r2SCAN + harmonic transition-state theory gives an O vacancy near the (0001)-oriented 4H-SiC/Al2O3 interface (5.4 Å into the amorphous Al2O3 from interface 1, the Si face, (0001), of 4H-SiC against Al2O3, total charge +1, reaction: H in the O vacancy → the vacancy + H on a nearby anion) (remark: one path at one site in one model; the products have a lower arrangement; only H's modes are counted; no tunnelling; not checked against measurements) a KIE (kH/kD) of the reverse reaction at 125 °C of 4.5 and a KIE (kH/kD) of the reverse reaction at 400 °C of 2.6.

r2SCAN + harmonic transition-state theory predicts that a Si dangling bond (backed by two O and one Ge) near the interface of SiO2 on Ge(001) (1.1 Å into the amorphous SiO2 from interface 2, total charge 0, reaction: Si• + H2 → Si-H + H) (remark: one path at one site in one model; the bonds that change differ from those named; the released atom ends up bonded, not free; an end point may not be fully relaxed; only H's modes are counted; no tunnelling; the same calculation in HSE06 missed its lab check) has a KIE (kH/kD) of the reverse reaction at 125 °C of 5.4 and a KIE (kH/kD) of the reverse reaction at 400 °C of 2.6.